Simulation summary

When interstitial B at the Σ5 (210)[001] symmetric tilt grain boundary in CsCl-type NiAl (0.37 nm² of boundary per B atom, tensile test along the boundary normal at T = 0 K, in-plane lattice constants held fixed, 88-site bicrystal, shortest in-plane dimension 5.7 Å, boundary separation 14 Å, zero strain at the length of the solute-free bicrystal) is calculated with DFT-r2SCAN, the distance between the Al-Ni neighbours that the load stretches most (at 0% strain) is 2.59 Å and the largest void radius at 0% strain (measured to the nearest nucleus) is 2.0 Å.